First-principles data

a-InGaZnO (In:Ga:Zn = 2:1:3), O atom (neighbours Zn at 1.93 Å (which has 4 O), Zn at 2.01 Å (3 O), Ga at 2.02 Å (4 O), Zn at 2.02 Å (4 O); 2.64 Å from the defect) at an O vacancy (charge 0; the missing O was bonded to 2 In, 1 Ga and 1 Zn; nearest metals In at 1.7 Å, Zn at 1.9 Å, Ga at 2.1 Å, In at 2.7 Å and Zn at 3.7 Å); HSE06 on r²SCAN geometries (remark: such values missed their lab check; a learned potential made the glass; the sign means little, as η is near 1); quadrupole coupling C_Q of ¹⁷O: -1.82 MHz; field-gradient asymmetry η: 0.89
(001)-oriented polar orthorhombic Hf₀.₅Zr₀.₅O₂ (space group Pca2_1) between short-circuited (110)-oriented tungsten electrodes, 8 cation planes thick, ordered alloy, bcc W strained to fit the film, abrupt single-domain model, polarization counted from cubic fluorite, with 1 O removed for each outermost cation at its top interface, at the bottom electrode; PBEsol on r²SCAN+rVV10 geometries (remark: the same calculation in r2SCAN+rVV10 missed its lab check; includes any change in the interface's bonding); change in the electron barrier on polarization switching (pointing away from the electrode minus toward it): -0.64 eV